Simulation summary

BiNbO₄ in Pmn2₁; PBEsol; electron band mass 1.04 mₑ
NaLiCO₃ in C2/m; PBE; electron band mass 0.70 mₑ
Ti3Ta2Si3 in Ama2, Al substituting for Si (site 3 of 3), 1 in 12; PBEsol; substitutional energy 1.28 eV
In2GaAs3 in I-4m2, (100) surface, 8.4 Å film; PBEsol; ionization potential (IP) 4.88 eV
WMoS₃Te in P3m1, neutral antisite Mo on the W sublattice, 24-atom supercell, elemental reference states; r2SCAN+D3(BJ); E_form -0.26 eV
CuGaSe₂ in P4/mmm; PBEsol; a 3.714 angstrom; lattice parameter c 5.192 angstrom; calculated density 6.752 g/cm³; ⟨dNN⟩ 2.596 angstrom; mean Se–neighbor distance (6 nearest neighbors) 2.616 angstrom [experiment: CuGaSe2 (chalcopyrite, I-42d): density = 5.56 g/cm³]
WSi2, (0001) film, about 9 Å thick; PBE; WF 4.23 eV
LaAlFe₂O₆ in R32; r2SCAN; total magnetic moment per atom 0.98 Bohr magnetons per atom
Sc4InAl2N7 in Cm; PBE; formation energy -1.30 eV/atom
ThCr2Si2-type BaCo₂As₂; PBE; N(E) within ~0.4 eV of EF 0.779 states/eV per atom; spin polarization near the Fermi level 17.31 %; maximum atom-resolved spin moment 0.488 μB
In2GaAl3P6 in P31m; HSE03 (remark: doubtful: it includes the strain energy of another functional's geometry); alloy formation enthalpy from the P3m1 parent compounds InAlP₂ and GaAlP₂ -3.543 meV atom⁻¹
Ge₄S₂TeSe in Pm; rVV10; formation energy -0.28 eV/atom
alpha-MoSi₂ in I4/mmm, (110) surface plane, 13.5 Å thick layer; vdW-DF-C09; DOS(EF) 0.320 states/eV per atom
Ge3SiO8 in Cmmm, neutral O interstitial, 24-atom cell; PBE; largest atomic shift in the host crystal 0.685 angstrom
B27 TiSi, (001) surface plane, 12.5 Å thick layer; PET-OMAD-S (machine-learned potential); surface formation energy 2.49 J/m2
Si₃H in P-3m1, two-dimensional (2D) nanosheet, 2-layer; PBEsol; electron affinity (EA) 3.82 eV
ZnCd5W2N8 in P1; PET-OMat-S (machine-learned potential); bulk modulus 114 GPa
Ga₃AlP₄ in Amm2, Ga-site Sn (site 2 of 2), substitution level 1/12; MACE-MPA-0 (machine-learned potential); substitutional energy 1.11 eV
AuAlGa in F-43m; PBEsol; cell volume per atom 18.2 Å^3/atom
SiO₂ in I-4, (110) surface plane, 6.2 Å thick layer; LDA; electron affinity (EA) 4.70 eV [experiment: SiO2 (amorphous): electron affinity = 0.9 eV (298 K)]
FePd in R-3m, (11-20) surface plane, 5.4 Å thick layer; LDA; total magnetic moment per atom 1.64 Bohr magnetons per atom
chalcopyrite CdGeAs₂, (110) surface plane, 8.4 Å thick layer; PBEsol; surface formation energy 0.57 J/m2
Ca3SnTa4O14 in R-3m; SevenNet-0 (machine-learned potential); bulk modulus 150 GPa
NbSe₂, Nb-site Bi in a sheet, 25% Bi doping; r2SCAN (remark: doubtful); N(E) within ~0.4 eV of EF 0.424 states/eV per atom
GeO2 in P63/mmc; LDA; formation energy -1.72 eV/atom [experiment: GeO2 (phase not stated): formation enthalpy = -580 kJ/mol (298 K)]
monoclinic Ga₂O₃; PBE0+D4; calculated widest band gap in the vicinity of the Fermi level 4.521 eV; calculated highest occupied to lowest unoccupied eigenvalue gap 4.521 eV [experiment: band gap = 4.8 eV (approximate)]
Cu2O in Pn-3m; PBE; calculated widest band gap in the vicinity of the Fermi level 0.448 eV; calculated highest occupied to lowest unoccupied eigenvalue gap 0.448 eV [experiment: band gap = 2.1 eV (298 K)]
HfSeTe in P3m1, two-dimensional (2D) nanosheet, 3-layer; PBE+D3(BJ); ⟨dNN⟩ 2.734 angstrom; vertical distance between the top and bottom atoms 16.14 angstrom; average interlayer distance d 6.381 angstrom
CaF₂ in Pnma, (010) surface plane, 3.6 Å thick layer; r2SCAN; ionization potential (IP) 9.69 eV [experiment: CaF2 (Fm-3m): ionisation energy = 11.96 eV (printed as work function, Fermi energy plus half the gap)]
NiNbO₄ in P2/c, (001) surface plane, 9.9 Å thick layer; r2SCAN+rVV10; surface formation energy 1.42 J/m2
Zn2SSe in R3m, Bi substituting for Zn (next to 3 S and 1 Se), 1 in 14; LDA; total magnetic moment per cell 1 μB; maximum atom-resolved spin moment 0.501 μB
Li₂Zn₂PAs in R3m; LDA; electron band mass 0.07 mₑ